Computed values

reaction Ir(acac)(CO)2(g) + B2H6(g) → Ir(s) + 3/2 C2H4(g) + 4 CO(g) + 1/2 H2(g) + 2 BH3(g), acac: acetylacetonate / rev-vdW-DF2 (remark: this method missed its lab check, putting depositions too far uphill) / ZPE-uncorrected reaction energy (electronic energies only) 6.84 eV / ΔrG at 200 °C, pi = 1 bar for every gas 1.87 eV / ΔrG at 300 °C, pi = 1 bar for every gas 0.97 eV / ΔrG at 400 °C, pi = 1 bar for every gas 0.08 eV
reaction Ni(dmap)2(g) + 2 Al(CH3)3(g) → Ni(s) + 2 Al(dmap)(CH3)2(g) + C2H2(g) + 2 H2(g), dmap: 1-dimethylamino-2-propoxide / optB88-vdW//rev-vdW-DF2 (remark: this method missed its lab check, putting depositions too far uphill) / ZPE-uncorrected reaction energy (electronic energies only) -0.96 eV / ΔrG at 200 °C, pi = 1 bar for every gas -2.27 eV / ΔrG at 300 °C, pi = 1 bar for every gas -2.47 eV / ΔrG at 400 °C, pi = 1 bar for every gas -2.68 eV
reaction TiCpCl3(g) + 7/2 SiH3N(CH3)2(g) → TiSi2(s) + CpH(g) + 7/2 CH3NCH2(g) + 3/2 SiCl2(g) + 13/2 H2(g) / optB88-vdW//rev-vdW-DF2 (remark: this method missed its lab check, putting depositions too far uphill) / ZPE-uncorrected reaction energy (electronic energies only) 8.16 eV / ΔrG at 200 °C, pi = 1 bar for every gas 2.39 eV / ΔrG at 300 °C, pi = 1 bar for every gas 1.37 eV / ΔrG at 400 °C, pi = 1 bar for every gas 0.34 eV
reaction Mo((CH3)3CN)2(N(CH3)2)2(g) + 2 SiH4(g) → MoSi2(s) + (CH3)3CNH2(g) + CH3C(CH2)CH3(g) + 2 CH3NCH2(g) + 9/2 H2(g) + 1/2 N2(g) / RPBE//rev-vdW-DF2 (remark: this method missed its lab check, putting depositions too far uphill) / ZPE-uncorrected reaction energy (electronic energies only) 0.06 eV / ΔrG at 200 °C, pi = 1 bar for every gas -4.20 eV / ΔrG at 300 °C, pi = 1 bar for every gas -4.99 eV / ΔrG at 400 °C, pi = 1 bar for every gas -5.79 eV
reaction Ru(Me-amd)2(CO)2(g) + 4 H2O(g) → Ru(s) + 4 HCN(g) + 6 CO(g) + 11 H2(g), Me-amd: N,N'-dimethylacetamidinate / rev-vdW-DF2 (remark: this method missed its lab check, putting depositions too far uphill) / ZPE-uncorrected reaction energy (electronic energies only) 16.21 eV / ΔrG at 200 °C, pi = 1 bar for every gas 3.06 eV / ΔrG at 300 °C, pi = 1 bar for every gas 0.91 eV / ΔrG at 400 °C, pi = 1 bar for every gas -1.27 eV
reaction Ru(C6H6)(chd)(g) + Al(CH3)3(g) → RuAl(s) + 37/18 C6H6(g) + 8/3 CH4(g), chd: 1,3-cyclohexadiene / RPBE//rev-vdW-DF2 (remark: this method missed its lab check, putting depositions too far uphill) / ZPE-uncorrected reaction energy (electronic energies only) -4.32 eV / ΔrG at 200 °C, pi = 1 bar for every gas -5.76 eV / ΔrG at 300 °C, pi = 1 bar for every gas -6.05 eV / ΔrG at 400 °C, pi = 1 bar for every gas -6.34 eV
the reaction W(CH3)6(g) + 3 CH3OH(g) → W(s) + 3 HCHO(g) + 6 CH4(g) / RPBE//rev-vdW-DF2 (remark: this method missed its lab check, putting depositions too far uphill) / ZPE-uncorrected reaction energy (electronic energies only) -4.56 eV / ΔrG at 200 °C, pi = 1 bar for every gas -7.98 eV / ΔrG at 300 °C, pi = 1 bar for every gas -8.60 eV / ΔrG at 400 °C, pi = 1 bar for every gas -9.22 eV
reaction Ru(tmm)(CO)3(g) + 6 AlH3(N(CH3)3)(g) → RuAl6(s) + 6 N(CH3)3(g) + 4/3 CH3CHCH2(g) + 3 CO(g) + 8 H2(g), tmm: trimethylenemethane / RPBE//rev-vdW-DF2 (remark: this method missed its lab check, putting depositions too far uphill) / ZPE-uncorrected reaction energy (electronic energies only) -2.05 eV / ΔrG at 200 °C, pi = 1 bar for every gas -9.35 eV / ΔrG at 300 °C, pi = 1 bar for every gas -10.78 eV / ΔrG at 400 °C, pi = 1 bar for every gas -12.22 eV